Computed values

DFT-r2SCAN run on hafnium silicon telluride (HfSiTe), nanosheet, +2% in-plane biaxial strain finished: frequency of the lowest Γ-point optical mode (negative values denote imaginary frequencies) = 57.79 cm-1
r2SCAN+rVV10 run on ordered HgSe0.5Te0.5 in R3m finished: frequency of the lowest Γ-point optical mode (negative values denote imaginary frequencies) = 14.59 cm-1
PET-MAD-S 1.6 (machine-learned potential) run on ScIn3N4 in Pm-3m, +2.4% uniaxial strain along [111], other dimensions held finished: frequency of the lowest Γ-point optical mode (negative values denote imaginary frequencies) = 124.5 cm-1
DFT-PBE run on copper(II) selenide (CuSe), nanosheet finished: frequency of the lowest Γ-point optical mode (negative values denote imaginary frequencies) = 106.6 cm-1
PET-OMAD-S (machine-learned potential) run on Ti2CsCP in P4mm finished: frequency of the lowest Γ-point optical mode (negative values denote imaginary frequencies) = 57.92 cm-1
MACE-MPA-0 (machine-learned potential) run on Fe4CdP4S in I4/mmm finished: frequency of the lowest Γ-point optical mode (negative values denote imaginary frequencies) = -221.0 cm-1
MACE-MPA-0 (machine-learned potential) run on Nb3TaAs2P2 in Cm finished: frequency of the lowest Γ-point optical mode (negative values denote imaginary frequencies) = 108.6 cm-1
MACE-MPA-0 (machine-learned potential) run on PbMgLi2 in Fm-3m, with the lattice vectors of Li2CdPb finished: frequency of the lowest Γ-point optical mode (negative values denote imaginary frequencies) = 109.3 cm-1